First-principles data

crystal, case, method, remark, defect level (-1/-2) above E_V of 4H-SiC [eV]
"O_i near the SiO₂/4H-SiC interface, polar (0001) and (000-1) faces", "interface 1 of SiO₂ on Si-face 4H-SiC (0001), 4.6 Å into the 4H-SiC, coordinated by 1 C and 1 Si in charge state 0 and by 3 Si in charge state -2", DFT-r2SCAN, one site in one model; a metastable level in HSE06; a charge may be bound only by the small cell; the same calculation in HSE06 missed its lab check, 1.93